[r2SCAN+rVV10] bare RuAl(110), surface Ru atom (bonded to 6 Al and 4 Ru, and to Si and Cl of the adsorbate; 0.2 Å above the adsorbate-free surface's top heavy atom; one of 2 alike) beside reacted Si2Cl6 (split into Cl3Si2 (on Ru) and 3 × Cl (on Al and Ru)), coverage 1.00 per nm² (remark: other products may be lower): shortest Ru–Al bond = 2.58 Å, d_max(Ru–Al) = 2.74 Å, minimum bond distance r_min(Ru–Ru) = 2.91 Å, length of the longest ruthenium–ruthenium bond = 3.14 Å, Ru–Si(ads) bond length = 2.37 Å, Ru–Cl(ads) bond length = 2.48 Å